Computed values

Calculations on the (10-11) facet of Ag2Pt in P-3m1, no. 164 (film thickness 6.9 Å) with GGA-PBEsol yield a calculated bandgap energy of 0.00 eV. With HSE, we obtain for johannsenite (CaMnO6Si2) (remark: not the ground state) a calculated largest spacing between adjacent energy levels near the Fermi level of 4.412 eV, a calculated HOMO-LUMO gap of 4.412 eV and a largest local spin magnetic moment μ_spin of 4.408 μB. Experiment gives CCaO3 (R-3c) a surface energy of 0.23 J/m² (experimental). With r²SCAN, we obtain for the (001) facet of aragonite (CCaO3) (film thickness 7.9 Å) an E_surf of 0.72 J/m². With GGA-PBEsol, we obtain for the (110) surface of HoPO4 in I41/amd (7.3 Å film) an E_surf of 0.70 J/m². Calculations on a neutral native Sr interstitial (Sr_i) in CaPdPt8Sr2 in C2/m, no. 12 (simulation box of 36 atoms) with AM05 yield a mean density of states in a window of roughly ±0.4 eV centred on EF of 0.601 states/eV per atom. Calculations on the (110) surface of BiSO3F in P21/m (7.6 Å film) with TASK yield an electron affinity of 1.89 eV. Calculations on Ti3AgS6 in R-3 with BEEF-vdW yield a mean density of states in a window of roughly ±0.2 eV centred on EF of 0.471 states/eV per atom. Calculations on the (11-20) facet of Cs2I3K in P-3m1, no. 164 (film thickness 10.5 Å) with EV93 yield an IP of 4.98 eV. Calculations on the (110) surface of TiTaIr2 in P4/mmm (4.1 Å film) with r²SCAN yield an E_surf of 2.66 J/m². Calculations on a neutral Sn-site vacancy (V_Sn) (6-fold site) in shandite-type Co3S2Sn2 (simulation box of 28 atoms) with WC yield a mean density of states in a window of roughly ±0.4 eV centred on EF of 0.576 states/eV per atom, a net spin magnetic moment per cell of 0.000 μB and a largest local spin magnetic moment μ_spin of 0.000 μB. With LDA, we obtain for AuAl8 in I4/mmm a mean density of states in a window of roughly ±0.2 eV centred on EF of 0.337 states/eV per atom. With GGA-PBEsol, we obtain for a neutral Ge-site vacancy (V_Ge) in Ge2RhSiSr in I4mm, no. 107 (simulation box of 25 atoms) a mean density of states in a window of roughly ±0.4 eV centred on EF of 0.425 states/eV per atom.